DFT results

| crystal | space group | theory | remark | energy of mixing from FeAl6 and FeCd6 in the Cmcm structure [meV/atom] |
|---|---|---|---|---|
| FeAl<sub>5</sub>Cd | Ama2 | WC | doubtful: it includes the strain energy of another functional's geometry | 21.70 |